DFT results

the gas-phase dissociation SiEt(OMe) → SiEt + OCH3 was studied in CCSD(T)//ωB97X-D3(BJ) (remark: not checked against measurements), where its bond dissociation energy at 0 K equals 4.74 eV.
Within CCSD(T)//ωB97X-D3(BJ), the reaction ZnH(SH)(g) → ZnH(g) + SH(g) (remark: not checked against measurements) is found to have a bond dissociation energy at 0 K of 3.75 eV.
the gas-phase dissociation SiCpF3 → SiCpF2 + F was studied in r2SCAN-D4//ωB97X-D3(BJ) (remark: not checked against measurements), where its bond dissociation energy at 0 K equals 6.81 eV.
the gas-phase dissociation Ru(allyl)Br(CO)2 → Ru(allyl)Br(CO) + CO was studied in r2SCAN-D4//ωB97X-D3(BJ) (remark: not checked against measurements), where its bond dissociation energy at 0 K equals 1.41 eV.
Within r2SCAN-D4//ωB97X-D3(BJ), the gas-phase dissociation MoOF4 → MoF4 + O (remark: not checked against measurements) is found to have a bond dissociation energy at 0 K of 6.31 eV.
the gas-phase dissociation MnMe(CO)4 → MnMe(CO)3 + CO was studied in r2SCAN-D4//ωB97X-D3(BJ) (remark: not checked against measurements; a ground state's spin is unsure), where its bond dissociation energy at 0 K equals 1.59 eV.
bond breaking in a free CuCl molecule to give neutral Cu and Cl atoms was studied in B2GP-PLYP-D3(BJ)//ωB97X-D3(BJ) (remark: not checked against measurements), where its bond dissociation energy at 0 K equals 3.65 eV.
Within r2SCAN-D4//ωB97X-D3(BJ), cleavage of the NbF2–F bond in gas-phase NbF3 (remark: not checked against measurements; a ground state's spin is unsure) is found to have a bond dissociation energy at 0 K of 5.74 eV.
the gas-phase dissociation BHMeCl → BHMe + Cl was studied in ωB97M-V//ωB97X-D3(BJ) (remark: not checked against measurements), where its bond dissociation energy at 0 K equals 5.42 eV.
the reaction SnF(NH2)(g) → SnF(g) + NH2(g) was studied in CCSD(T)//ωB97X-D3(BJ) (remark: not checked against measurements), where its bond dissociation energy at 0 K equals 3.37 eV.
the gas-phase dissociation GeF4(py) → GeF3(py) + F (py: pyridine) was studied in PBE0-D3(BJ)//ωB97X-D3(BJ) (remark: not checked against measurements), where its bond dissociation energy at 0 K equals 5.19 eV.
cleavage of the TaHCl–H bond in gas-phase TaH2Cl was studied in CCSD(T)//ωB97X-D3(BJ) (remark: not checked against measurements; a ground state's spin is unsure), where its bond dissociation energy at 0 K equals 3.22 eV.
Within r2SCAN-D4//ωB97X-D3(BJ), cleavage of the Co(OH)–O bond in gas-phase CoO(OH) (remark: not checked against measurements) is found to have a bond dissociation energy at 0 K of 4.95 eV.
Within CCSD(T)//ωB97X-D3(BJ), cleavage of the AlHI–I bond in gas-phase AlHI2 (remark: not checked against measurements) is found to have a bond dissociation energy at 0 K of 3.45 eV.
Within CCSD(T)//ωB97X-D3(BJ), cleavage of the RuBr3–O bond in gas-phase RuOBr3 (remark: not checked against measurements; some of this molecule's thresholds have a large triples correction) is found to have a bond dissociation energy at 0 K of 4.35 eV.
Within B2GP-PLYP-D3(BJ)//ωB97X-D3(BJ), the reaction Co(CO)2(NO)(N2)(g) → Co(CO)2(N2)(g) + NO(g) (remark: not checked against measurements; spin-contaminated) is found to have a bond dissociation energy at 0 K of 1.88 eV.